With r2SCAN, we obtain for Zr2AsP [R3m] a R(450 nm) of 44 %, a R(550 nm) of 50 %, a R(633 nm) of 50 % and a R(650 nm) of 50 %. Calculations on Hf5Ru6Ga [Immm] with r2SCAN yield a R(450 nm) of 46 %, a R(550 nm) of 49 %, a R(633 nm) of 50 % and a R(650 nm) of 50 %. With r2SCAN, we obtain for ZnRh2Si [P4/mmm, no. 123] a R(450 nm) of 46 %, a R(550 nm) of 47 %, a R(633 nm) of 51 % and a R(650 nm) of 52 %. Calculations on Al5Pd2La [Immm, no. 71] with r2SCAN yield a R(450 nm) of 58 %, a R(550 nm) of 59 %, a R(633 nm) of 56 % and a R(650 nm) of 55 %. With r2SCAN, we obtain for Ga2Ba3Ge2 [C2/m, no. 12] a R(450 nm) of 44 %, a R(550 nm) of 42 %, a R(633 nm) of 40 % and a R(650 nm) of 40 %. With r2SCAN, we obtain for Mg3ScY2 [P4/mmm, no. 123] a R(450 nm) of 57 %, a R(550 nm) of 54 %, a R(633 nm) of 54 % and a R(650 nm) of 54 %. Calculations on Y4Mg3Zn [P4/mmm] with r2SCAN yield a R(450 nm) of 51 %, a R(550 nm) of 52 %, a R(633 nm) of 54 % and a R(650 nm) of 54 %. With r2SCAN, we obtain for Ba3Ag2Sn9 [Immm] a R(450 nm) of 58 %, a R(550 nm) of 60 %, a R(633 nm) of 60 % and a R(650 nm) of 60 %. Calculations on Pd9Sc2Ca [R-3m, no. 166] with r2SCAN yield a R(450 nm) of 53 %, a R(550 nm) of 55 %, a R(633 nm) of 60 % and a R(650 nm) of 61 %. Calculations on Mg2YBa [P4/mmm, no. 123] with r2SCAN yield a R(450 nm) of 56 %, a R(550 nm) of 48 %, a R(633 nm) of 50 % and a R(650 nm) of 51 %. With r2SCAN, we obtain for Sc2IrSi2 [C2/m] a R(450 nm) of 45 %, a R(550 nm) of 44 %, a R(633 nm) of 46 % and a R(650 nm) of 45 %. Calculations on NbZr3N [Pm-3m, no. 221] with r2SCAN yield a R(450 nm) of 53 %, a R(550 nm) of 55 %, a R(633 nm) of 59 % and a R(650 nm) of 59 %. Calculations on ordered Ag2In2.5Ga0.5 [C2/m, no. 12] with r2SCAN yield a R(450 nm) of 81 %, a R(550 nm) of 83 %, a R(633 nm) of 83 % and a R(650 nm) of 84 %. Calculations on ScMg2Rh [I4/mmm] with r2SCAN yield a R(450 nm) of 49 %, a R(550 nm) of 53 %, a R(633 nm) of 61 % and a R(650 nm) of 62 %. Calculations on AlPdBaSi2 [I-4m2, no. 119] with r2SCAN yield a R(450 nm) of 49 %, a R(550 nm) of 51 %, a R(633 nm) of 46 % and a R(650 nm) of 46 %. Calculations on Ga2Pd4MgSc [P4/mmm, no. 123] with r2SCAN yield a R(450 nm) of 38 %, a R(550 nm) of 42 %, a R(633 nm) of 45 % and a R(650 nm) of 46 %.